tetragonal AgInTe<sub>4</sub>Zn<sub>2</sub> (#121) by r2SCAN+rVV10 -> shear modulus of elasticity 18.4 GPa, elastic modulus 49.1 GPa, Poisson's ratio σ 0.33, calculated density 5.85 g/cm3, modulus of hydrostatic compression 48.4 GPa, universal anisotropy index (5G_V/G<sub>R</sub> + K<sub>V</sub>/K<sub>R</sub> − 6) 0.78